DFT results

* (100) C54 TiGe₂ surface (space group Fddd, orthorhombic), 6.3 Å film: PBEsol average nearest-neighbor distance 2.540 Å, film thickness measured between the outermost atomic centers 5.051 Å, shortest interatomic distance 2.504 Å
* (001) NiCo surface (space group Pmmn, orthorhombic), 4.3 Å film: PBEsol average nearest-neighbor distance 2.296 Å, film thickness measured between the outermost atomic centers 3.240 Å, shortest interatomic distance 2.296 Å
* (100) CoB surface (space group Pnma, orthorhombic), 10.3 Å film: PBE average nearest-neighbor distance 1.935 Å, film thickness measured between the outermost atomic centers 9.240 Å, shortest interatomic distance 1.801 Å
* (11-20) ordered Ga₀.₂₅Al₀.₇₅N surface (space group P3m1, trigonal), 4.7 Å film: PBE average nearest-neighbor distance 1.843 Å, film thickness measured between the outermost atomic centers 3.296 Å, shortest interatomic distance 1.796 Å
* (010) ordered Hg₀.₂₅Zn₀.₇₅S surface (space group Cm, monoclinic), 5.8 Å film: PBEsol average nearest-neighbor distance 2.296 Å, film thickness measured between the outermost atomic centers 4.385 Å, shortest interatomic distance 2.242 Å
* NaLiAl2O4 (space group C2/m), (010) surface, 5.7 Å film: PBEsol average nearest-neighbor distance 1.862 Å, film thickness measured between the outermost atomic centers 5.030 Å, shortest interatomic distance 1.752 Å
* (11-20) SnNiAuIn surface (space group P3m1, trigonal), 8.4 Å film: PBE average nearest-neighbor distance 2.599 Å, film thickness measured between the outermost atomic centers 6.386 Å, shortest interatomic distance 2.540 Å
* (110) Ni₃PtFe₂ surface (space group P4/mmm, tetragonal), 5.4 Å film: PBEsol average nearest-neighbor distance 2.436 Å, film thickness measured between the outermost atomic centers 3.821 Å, shortest interatomic distance 2.391 Å